Computed values

At the PBEsol level, Cu2Ir2S5O in P1, no. 1 shows a formation energy per atom of -0.3 eV/atom.